Simulation summary

Ge2SSe (Pmc21), sheet, 2 layers by rev-vdW-DF2 => mean nearest-neighbour distance 2.480 Å, geometric thickness (center to center of the outermost atoms) 7.999 Å, average layer-to-layer distance 5.375 Å
ScAl$_{3}$N$_{4}$ (Pm) by hybrid DFT (HSE06) => theoretical largest spacing between adjacent energy levels near the Fermi level 4.951 eV, theoretical electronic gap between occupied and empty levels 4.951 eV